Computed values

When Pt2AgAu (space group P2/m) is calculated with DFT (r2SCAN), the lowest zone-center optical phonon frequency (negative if imaginary) is 65.66 1/cm.

We ran hybrid DFT (HSE06) on CuZr2Sb3 (space group P-4m2) (remark: doubtful: it includes the strain energy of another functional's geometry) and found that its ΔE_f is -0.6 eV atom⁻¹.

When AlScO3 (space group P2_1/m) is calculated with PET-OMat-S (machine-learned potential), the B_0 is 123 GPa. In the lab, AlScO3 (orthorhombic perovskite, Pnma) shows a bulk modulus of 232 GPa (298 K).

When NbAgCo2Ni2 (space group Imm2) is calculated with DFT (r2SCAN) (remark: doubtful), the transverse wave speed c_T in a polycrystalline solid is 2.945 km/s and the Debye temperature from elastic wave velocities is 421.1 K.